Compound & Symmetry & Case & Method & Remark & Result \\
\hline
tetragonal Hf2ZrPt4Sb4 & I-42m, No. 121 & - & HSE06 + SOC & - & undoped conductivity over relaxation time (900 K) 0.0021 ×10¹⁸ per Ω m s \\
spinel CuAl5S8 & - & - & DFT (r2SCAN) & without LO-TO splitting & top optical phonon 459 cm⁻¹ \\
orthorhombic Mg2ZnO3 & Cmc21, No. 36 & electrons & r2SCAN + SOC & - & Seebeck coefficient at 600 K (doping 1e+18 per cm³) -444 μV/K; Seebeck coefficient at 600 K (doping 1e+19 per cm³) -251 μV/K; Seebeck coefficient at 600 K (doping 1e+20 per cm³) -92 μV/K \\
monoclinic ordered Hg0.5Cd0.5Te & Cm, No. 8 & - & r2SCAN + SOC & The undoped crystal's own electrons and holes change the coefficient by 10 μV/K or more up to 10¹⁸ per cm³ at 300 K, up to 10¹⁹ at 600 K and up to 10²⁰ at 900 K, and the second set's often at heavier doping and lower temperature too. Those values, of which some even have their sign reversed, hang on the gap, and on giving electrons and holes the same relaxation time. r2SCAN usually makes a gap too narrow. HSE06 gives these bands a gap of 0.45 eV & undoped Seebeck coefficient with scattering by density of states (300 K) -154 μV/K; undoped Seebeck coefficient with scattering by density of states (600 K) -77 μV/K; undoped Seebeck coefficient with scattering by density of states (900 K) -58 μV/K \\
Mg3TeO6 & R-3 & at 300 K & DFT (r2SCAN) & - & lattice thermal conductivity (a) 8.4 W/(m K); lattice thermal conductivity (b) 8.4 W/(m K); lattice thermal conductivity (c) 8.4 W/(m K) \\
tetragonal thulium phosphate (TmPO4) & I41/amd, No. 141 & electrons & r2SCAN + SOC & - & Seebeck coefficient at 300 K (doping 1e+18 per cm³) -567 μV/K; Seebeck coefficient at 300 K (doping 1e+19 per cm³) -378 μV/K; Seebeck coefficient at 300 K (doping 1e+20 per cm³) -227 μV/K; Seebeck coefficient at 300 K (doping 1e+21 per cm³) -96 μV/K \\
calcite (calcium carbonate) & - & - & DFT (r2SCAN) & - & isochoric specific heat at 298 K 0.792 J/(g K) \\
monoclinic CuMg2V2O8 & P21/c, No. 14 & - & DFT (r2SCAN) & - & highest phonon frequency 973 cm-1; highest longitudinal phonon frequency at gamma 973 cm-1; mean phonon frequency 405 cm-1; Debye temperature of the mean phonon frequency 778 K; widest phonon gap 130 cm-1; zero point energy 75.4 meV/atom \\
tetragonal Ga2SiTe & I-42d, No. 122 & evaluated at temperature T = 300 K & r2SCAN+rVV10 & - & median free path (heat carriers) 170 nm; median speed (heat carriers) 2.2 km/s; median lifetime (heat carriers) 62 ps \\
L21 NdAu2In & - & - & DFT (r2SCAN) & - & superconducting gap without 4f moments 0.40 meV; gap spread without 4f moments 42 %; London penetration depth without 4f moments 49 nm; coherence length without 4f moments 220 nm; Sommerfeld coefficient with phonon enhancement 7.3 mJ/(K² mol of formula units); states of both spins at Fermi level 0.38 per eV per atom \\
monoclinic Ga4TiO8 & C2/m, No. 12 & - & hybrid DFT (HSE06) & - & electronic permittivity 3.83; refractive index 1.96; birefringence 0.133; reflectance below the gap 0.105; electronic polarisability 16.8 Å³ per formula unit \\
Y2B3C2 & Cmmm & B 1s core level, reference: ZrB2, in space group 191 & DFT (r2SCAN) & - & binding energy from the Fermi level 187.67 eV; binding energy shift -0.23 eV; initial state part of the shift -0.25 eV; screening part of the shift 0.02 eV \\
tetragonal ScCoAl5 & P4/mmm, No. 123 & evaluated at temperature T = 600 K & DFT (r2SCAN) & metallic, and in good metals electrons carry most of the heat; by r2SCAN, their part is 68 W/(m K) at 300 K; the lattice part leaves out scattering by electrons, so may be too high & lattice thermal conductivity (a) 6.4 W/(m K); lattice thermal conductivity (b) 6.4 W/(m K); lattice thermal conductivity (c) 5.3 W/(m K) \\
hexagonal CePt3Al2 & P6/mmm, No. 191 & - & DFT (r2SCAN) & - & nearest neighbours (Pt–Al) 2.56 Å; nearest neighbours (Ce–Al) 3.24 Å \\
Rb2Zn(H2P2O7)2·2H2O & P-1 & - & hybrid DFT (HSE06) & - & electronic permittivity 2.27; refractive index 1.51; birefringence 0.033; reflectance below the gap 0.041; electronic polarisability 26.3 Å³ per formula unit \\
monoclinic hafnium tetrafluoride (HfF4) & P21/c, No. 14 & evaluated at temperature T = 300 K & DFT (r2SCAN) & - & lattice thermal conductivity 4.7 W/(m K); isotopically pure lattice thermal conductivity 4.7 W/(m K); lattice thermal conductivity in 100 nm grains 3.6 W/(m K); lattice thermal diffusivity 1.6 mm²/s; isochoric heat capacity 2.89 MJ/(m³ K); heat capacity weighted anharmonic linewidth percent of frequency 2.4 \\
Zn3In2F8 & C2/m & - & r2SCAN+rVV10 & - & mean on site force constant (Zn) 184 N/m; mean on site force constant (In) 52 N/m; mean on site force constant (F) 92 N/m \\
rhombohedral ZnNiF6 & R-3, No. 148 & - & r2SCAN+U & without LO-TO splitting & top optical phonon 627 cm⁻¹ \\
C4H4BrCsN2O3 & P21/c & - & r2SCAN+rVV10 & - & highest phonon frequency 3308 cm-1; highest longitudinal phonon frequency at gamma 3308 cm-1; mean phonon frequency 904 cm-1; Debye temperature of the mean phonon frequency 1735 K; widest phonon gap 1207 cm-1; zero point energy 168.2 meV/atom \\
orthorhombic Ag5BiSe4 & Immm, No. 71 & - & r2SCAN + SOC & The undoped crystal's own electrons and holes change the coefficient by 10 μV/K or more up to 10¹⁹ per cm³ at 300 K, up to 10²⁰ at 600 K and up to 10²⁰ at 900 K, and the second set's often at heavier doping and lower temperature too. Those values, of which some even have their sign reversed, hang on the gap, and on giving electrons and holes the same relaxation time. r2SCAN usually makes a gap too narrow. HSE06 gives these bands a gap of 0.43 eV & undoped Seebeck coefficient (c, 300 K) 308 μV/K; undoped Seebeck coefficient (c, 600 K) -37 μV/K; undoped Seebeck coefficient (c, 900 K) -113 μV/K \\
SrTeSe2 & Pm & - & r2SCAN and r2SCAN+rVV10 & signs depend on the cell's orientation & Pockels coefficient (r62) -5.58 pm/V; Pockels coefficient (r31) 5.20 pm/V; Pockels coefficient (r21) 4.87 pm/V; Pockels coefficient (r51) -2.88 pm/V \\
tetragonal ErNi2Ge2 & I4/mmm, No. 139 & - & DFT (r2SCAN) & - & superconducting temperature at other mu star without 4f moments (0.10) 1.1 K; superconducting temperature at other mu star without 4f moments (0.16) 0.28 K \\
monoclinic copper(II) bromide (CuBr2) & C2/m, No. 12 & - & r2SCAN+rVV10 & may be too low, without LO-TO splitting & highest phonon frequency 248 cm-1 \\
tetragonal Sr2Bi2Ti2OF2 & I4/mmm, No. 139 & - & DFT (r2SCAN) & - & rms displacement along one axis at 298 K (Sr) 0.098 Å; rms displacement along one axis at 298 K (Bi) 0.085 Å; rms displacement along one axis at 298 K (Ti) 0.085 Å; rms displacement along one axis at 298 K (O) 0.086 Å; rms displacement along one axis at 298 K (F) 0.104 Å \\